DFT results

## Pt₃Ge(112)/Co₂FeAl(110)
r2SCAN+rVV10 results
work of separation: 4.02 J/m²
shortest distance across: 2.41 Å
contact potential: 0.17 eV

## P-4m2 AlInAs2(112) [zincblende (110)] on R-3 Ba2BiSbO6(11-20)
r2SCAN+rVV10 results
work of separation: 1.17 J/m²
shortest distance across: 1.73 Å
interface dipole: 0.65 eV

## TiAlN₂(001) [rock salt (100)]/WC(101̄0)
r2SCAN+rVV10 results
work of separation: 4.64 J/m²
shortest distance across: 2.26 Å
contact potential: -3.77 eV

## CuZn(110)/β-gallia-type Al₂O₃(100) stack
r2SCAN+rVV10 results
remark: this method failed a lab check: a work of adhesion's change between two substrates
work of separation: 0.45 J/m²
work of adhesion (at most twice the metal's surface energy): 0.45 J/m²
contact angle: 136 degrees

## F-43m ZnS(110) on C2/c Bi2Se3O10(100)
r2SCAN+rVV10 results
work of separation: 0.35 J/m²
shortest distance across: 2.09 Å
interface dipole: -0.33 eV

## CaO₂(001)/Cd₂GeAs₄(001)
r2SCAN+rVV10 results
work of separation: 0.82 J/m²
shortest distance across: 1.70 Å
interface dipole: -0.18 eV

## Pn-3m SiC2N4(111) on P-3m1 HfS2(0001)
r2SCAN+rVV10 results
work of separation: 0.67 J/m²
shortest distance across: 2.05 Å
interface dipole: -0.72 eV

## Ni₃B(001)/TaAs₂(201̄)
r2SCAN+rVV10 results
work of separation: 3.16 J/m²
shortest distance across: 2.15 Å
contact potential: -0.04 eV

## FeSi(110)/cubic CdSe(110)
r2SCAN+rVV10 results
work of separation: 1.46 J/m²
shortest distance across: 2.44 Å
interface dipole: 0.93 eV

## Fm-3m NbN(100) on Pnma GdScO3(100)
r2SCAN+rVV10 results
remark: this method failed a lab check: work of separation
work of separation: 2.11 J/m²

## Os(0001)/polar orthorhombic hafnia-type HfO₂(100) stack
r2SCAN+rVV10 results
remark: this method failed a lab check: a work of adhesion's change between two substrates
work of separation: 1.71 J/m²
work of adhesion (at most twice the metal's surface energy): 1.71 J/m²
contact angle: 122 degrees

## Cu₂ZnSiS₄(110)/SnTe(100)
r2SCAN+rVV10 results
work of separation: 0.32 J/m²
shortest distance across: 2.66 Å
interface dipole: 0.68 eV